formula; space group; functional; result
Y₂Ni₂SiC; Immm; r2SCAN; bulk modulus B 128 GPa
Nb5VRu2; I4/mmm; r2SCAN; E_f -0.24 eV atom⁻¹